Computed values

[PET-MAD-S 1.6 (machine-learned potential)] Cd1 F6 Na1 Rb1 (space group P312, #149): compression modulus = 22 GPa
[DFT-PBEsol] As1 Cs2 F5 O1 (space group I4mm, #107): compression modulus = 17 GPa
[DFT-PBEsol] As1 Lu2 Te1 (space group R-3m, #166): compression modulus = 78 GPa
[DFT-r2SCAN] Ag1 Lu1 Se3 Sr1 (space group Cmcm, #63): compression modulus = 51 GPa
[DFT-HSE06] In1 K5 O2 S1 (space group P4/mmm, #123): compression modulus = 20 GPa
[DFT-PBEsol] SrCaMgP2 (space group Cmc21): compression modulus = 48 GPa
[MACE-MPA-0 (machine-learned potential)] ordered Cs0.5Rb0.5PbI3 (space group Pmn2_1, #31): compression modulus = 10 GPa
[PET-OMAD-S (machine-learned potential)] Cd2Hg2SSeTe2 (space group Cmm2): compression modulus = 46 GPa